Computed values

Ca4GeSnTe6 (space group C2/m, no. 12) was studied in r²SCAN, where its hole effective mass (harmonic mean over directions) equals 0.306 m_0. mixed-valence perovskite AuBr3Cs (-2.4% biaxial strain parallel to (001)) was studied in r²SCAN, where its hole effective mass (harmonic mean over directions) equals 0.143 m_0, its strain energy equals 6.322 meV atom⁻¹ and its average in-plane stress (tensile positive) equals -1.249 GPa. Within mBEEF, the yttrium vanadium iridium antimonide YVIr2Sb2 (space group Pmn21, no. 31) is found to have a hole effective mass (harmonic mean over directions) of 0.758 m_0. As3Ca3Mg6NSb2 (space group P31m, no. 157) was studied in r²SCAN, where its hole effective mass (harmonic mean over directions) equals 0.465 m_0. Within rVV10, C8H10 (space group P21/c) (at 1 GPa) (remark: doubtful) is found to have a hole effective mass (harmonic mean over directions) of 4.264 m_0. the gadolinium yttrium lutetium oxide GdY3Lu4O12 (space group Pm, no. 6) was studied in GGA-PBEsol, where its hole effective mass (harmonic mean over directions) equals 0.967 m_0 and its highest spin moment of any atom equals 6.845 Bohr magnetons. the yttrium aluminum indium oxide Y4AlIn3O12 (space group P-1, no. 2) was studied in r²SCAN (remark: doubtful), where its hole effective mass (harmonic mean over directions) equals 1.519 m_0. Within GGA-PBEsol, tungstic oxide (space group P4/nmm, no. 129) (+4.5% shear deformation between [100] and [001]) (remark: doubtful) is found to have a hole effective mass (harmonic mean over directions) of 1.649 m_0. the yttrium aluminum indium nitride Y3Al3In2N8 (space group P2/m, no. 10) (with the lattice vectors of Y3Sc3In2N8) was studied in r²SCAN, where its hole effective mass (harmonic mean over directions) equals 0.674 m_0. Within r²SCAN, OSeSn (space group P31, no. 144) (+1% biaxial strain parallel to (0001)) is found to have a hole effective mass (harmonic mean over directions) of 1.387 m_0, a strain energy of 0.369 meV atom⁻¹ and an average in-plane stress (tensile positive) of 0.341 GPa. Within GLLB-SC, Rh4S3Sb4Se (space group R3, no. 146) (+3% biaxial strain parallel to (0001)) is found to have a hole effective mass (harmonic mean over directions) of 0.367 m_0. the magnesium bismuth oxide MgBi2O6 (space group P-31m, no. 162) was studied in GGA-PBEsol (remark: doubtful), where its hole effective mass (harmonic mean over directions) equals 3.525 m_0. C5H5N3S (space group P-1, no. 2) was studied in MS1 (remark: doubtful), where its hole effective mass (harmonic mean over directions) equals 5.328 m_0. carbon diselenide (space group P42/mnm, no. 136) (+2.25% shear deformation between [110] and [001]) was studied in HSEsol (remark: doubtful), where its hole effective mass (harmonic mean over directions) equals 0.911 m_0. Ag2O6PV (space group C2/m, no. 12) (+2% biaxial strain parallel to (100)) was studied in GGA-PBEsol, where its hole effective mass (harmonic mean over directions) equals 2.473 m_0, its strain energy equals 5.316 meV atom⁻¹ and its average in-plane stress (tensile positive) equals 3.709 GPa. Within r2SCAN+SOC, C4H7BrINTe2 (space group Cc) (+1% uniaxial strain along [001]) is found to have a hole effective mass (harmonic mean over directions) of 2.459 m_0. C22H14N2 (space group P21/c, no. 14) (at 1 gigapascals) was studied in TASK (remark: doubtful), where its hole effective mass (harmonic mean over directions) equals 2.663 m_0. GeLaN2O2Sc (space group P3m1, no. 156) was studied in HSE06 (remark: doubtful), where its hole effective mass (harmonic mean over directions) equals 1.510 m_0. Br3I3K2S (space group Fmm2, no. 42) (+2.4% biaxial strain in (001), no Poisson relaxation) was studied in r²SCAN (remark: doubtful), where its hole effective mass (harmonic mean over directions) equals 0.875 m_0. Within r2SCAN+D3(BJ), BiInS3 (space group Cmc21) is found to have a hole effective mass (harmonic mean over directions) of 0.754 m_0 and a median photon energy of the optical transitions of 4.507 eV. pyrochlore indium pyrosilicate (+1% biaxial strain parallel to (001)) was studied in r²SCAN (remark: doubtful), where its hole effective mass (harmonic mean over directions) equals 1.615 m_0. magnesium dicarbide (space group P42/mnm, no. 136) (+1.5% biaxial strain in (110), no Poisson relaxation) was studied in r²SCAN, where its hole effective mass (harmonic mean over directions) equals 1.493 m_0, its strain energy equals 3.476 meV atom⁻¹ and its average in-plane stress (tensile positive) equals 2.911 GPa. Within GGA-PBEsol, scheelite-type calcium molybdenum oxide (space group I41/a, no. 88) (+6.75% shear deformation between [110] and [001]) (remark: doubtful) is found to have a hole effective mass (harmonic mean over directions) of 2.116 m_0. SnPtS4 (space group P2/m) was studied in LDA (VWN), where its hole effective mass (harmonic mean over directions) equals 0.882 m_0. C10H11NTe (space group P-1, no. 2) was studied in optPBE-vdW, where its hole effective mass (harmonic mean over directions) equals 3.200 m_0. YBO2Se (space group Cmc21) (+2.4% uniaxial strain along [010], other dimensions held) was studied in AM05 (remark: doubtful), where its hole effective mass (harmonic mean over directions) equals 0.697 m_0. the lead cadmium sulfide Pb3Cd2S5 (space group I4/mmm, no. 139) (+0.75% biaxial strain parallel to (100)) was studied in r²SCAN, where its hole effective mass (harmonic mean over directions) equals 0.260 m_0, its strain energy equals 0.955 meV atom⁻¹ and its average in-plane stress (tensile positive) equals 0.822 GPa. Al2In2STe3 (space group P3m1, no. 156) was studied in rev-vdW-DF2, where its hole effective mass (harmonic mean over directions) equals 0.173 m_0. Within vdW-DF3-opt1, face-centered cubic argon (at 3 gigapascals) (remark: doubtful) is found to have a hole effective mass (harmonic mean over directions) of 1.551 m_0. zinc-blende boron monoarsenide was studied in GLLB-SC, where its hole effective mass (harmonic mean over directions) equals 0.229 m_0. Within GGA-PBEsol, post-perovskite MgGeO3 (space group Cmcm) (-0.5% biaxial strain in the (001) plane) is found to have a hole effective mass (harmonic mean over directions) of 1.702 m_0, a strain energy of 0.716 meV atom⁻¹ and an average in-plane stress (tensile positive) of -2.172 GPa. Within r²SCAN, the sodium niobium sulfide Na3Nb2S11 (space group C2/c, no. 15) is found to have a hole effective mass (harmonic mean over directions) of 1.971 m_0.